DFT results

Formula	System	Method	Remark	Quadrupole coupling C_Q of ⁷¹Ga [MHz]	Field-gradient asymmetry η
amorphous InGaZnO4	Ga atom (neighbours O at 1.92, 1.95, 1.98, 2.00 and 2.03 Å; H at 1.83 Å; nearest metal Zn at 2.85 Å; 1.83 Å from the defect) at interstitial H (charge -1; as H on metal; nearest metals Ga at 1.8 Å, In at 1.9 Å, Ga at 2.7 Å, Zn at 3.0 Å and In at 3.1 Å)	LAK on r²SCAN geometries	such values missed their lab check; a learned potential made the glass; usually not the lowest form at this charge	9.8	0.36